DFT results

- YUO4 (space group No. 123): PBEsol+U+SOC (remark: doubtful) calculated bandgap energy 0.00 eV
- Fe4TiSi3 (space group No. 123): DFT-r2SCAN (remark: doubtful: the gap is so narrow that the bands may be crossed or inverted) calculated bandgap energy 0.13 eV
- KO2I (space group No. 15): DFT-HSE06 calculated bandgap energy 2.62 eV
- MgY3Sn2 (space group No. 123): DFT-HSE06 calculated bandgap energy 0.00 eV
- ordered MgTe0.25Se0.25S2.5 (space group No. 2), P = 2 GPa: M11-L calculated bandgap energy 0.00 eV
- α-SnS: LC-ωPBE calculated bandgap energy 5.37 eV [measured: band gap 1.08 eV (300 K, optical absorption)]
- Mn2Fe5Co3 (space group No. 10): PBEsol+DMFT calculated bandgap energy 0.00 eV
- LuScCu2O2Se2 (space group No. 99), P = 5 GPa: DFT-HSE06 calculated bandgap energy 2.42 eV